First-principles data

RPBE//rev-vdW-DF2 run on Cl–H bond cleavage in adsorbed HCl on Rh(111), leaving Cl* and H* (remark: no saddle was found on the path) finished: apparent activation energy along the proposed path, relative to the reactant in the gas phase = 0.16 eV
optB88-vdW//rev-vdW-DF2 run on SiH3OH(a) → SiH2OH(a) + H(a) on the Ru(0001) facet (remark: the same calculation in rev-vdW-DF2 missed its lab check; it probably has a faster way to split; no saddle was found on the path; a reactant or product has no intact minimum) finished: apparent activation energy along the proposed path, relative to the reactant in the gas phase = -2.51 eV
optB88-vdW//rev-vdW-DF2 run on AlI3(a) → AlI2(a) + I(a) on the Mo(321) facet (remark: the same calculation in rev-vdW-DF2 missed its lab check; it probably has a faster way to split; no saddle, as the path falls straight to the products; a reactant or product has no intact minimum; further bonds break past the saddle) finished: apparent activation energy along the proposed path, relative to the reactant in the gas phase = -4.90 eV